Calculated properties

tetragonal ZrMnPt₂ [No. 139], (100) slab, 12.0 Å film | r2SCAN | theoretical electronic band gap: 0.00 eV
tetragonal AgSn₅Sb₄ [No. 139], (100) slab, 6.0 Å film | HISS | theoretical electronic band gap: 0.00 eV
montroydite (mercury oxide) | HSE06+D3(BJ) | theoretical electronic band gap: 2.24 eV; vs measured: band gap = 2.15 eV (300 K)
tetragonal Ti₂MnIn [No. 123] | HISS | theoretical electronic band gap: 0.00 eV
tetragonal TiVSn [No. 139], (001) slab, 7.1 Å film | HSE06 | theoretical electronic band gap: 0.00 eV
trigonal RuNi₃Cu₂ [No. 156], (11-20) slab, 5.1 Å film | HSE06 | theoretical electronic band gap: 0.00 eV
rhombohedral ordered Hg₀.₂Zn₀.₈S₀.₆Te₀.₄ [No. 160], (11-20) slab, 4.1 Å film | HSE06 | theoretical electronic band gap: 3.13 eV
orthorhombic Ta₂NbW₆Al₃ [No. 71] | HSE06 (remark: doubtful: it relaxed to a cell whose proportions differ from the given one's by over 8%) | theoretical electronic band gap: 0.00 eV
CaIrSn [P-62m] | r2SCAN | theoretical electronic band gap: 0.00 eV
orthorhombic palladium phosphide sulfide (PdPS) [No. 60], freestanding sheet, 2 layers | r²SCAN+D3(BJ) | theoretical electronic band gap: 1.26 eV; vs measured: bulk PdPS (Pbcn): optical gap = 1.38 eV (single crystal, 298 K, optical transmission)
Mg₅Rh₆Bi, film with its surfaces parallel to the (010) planes, about 13 Å thick ({110} on the underlying cubic axes), with Cd for the outermost Mg | HSEsol | theoretical electronic band gap: 0.00 eV
tetragonal Sc₂GaSn₃ [No. 141] | HISS | theoretical electronic band gap: 0.00 eV
monoclinic ordered GeS₀.₄Se₀.₄Te₀.₂ [No. 8], (010) slab, 7.8 Å film | LDA | theoretical electronic band gap: 0.75 eV
tetragonal ZrAu₂ [No. 139], (110) slab, 10.0 Å film | r2SCAN | theoretical electronic band gap: 0.00 eV
hexagonal Zr₆GaBi₂ [No. 189] | LDA | theoretical electronic band gap: 0.00 eV
SnGe [P21] | HISS | theoretical electronic band gap: 0.65 eV